PBEsol (partly with r²SCAN force constants) + T-matrix and Boltzmann transport gives substitutional hafnium on the silicon site in 4H-SiC (space group P6_3mc) (4H, Si k site, neutral defect, directionally averaged) (remark: the same calculation in r2SCAN missed its lab check; rough, as it's largely extrapolated to long waves; from a small supercell, whose images affect the defect strongly) a κ_lat(300 K) at a defect concentration of 1×10²¹ cm⁻³ of 36.6 W/m-K.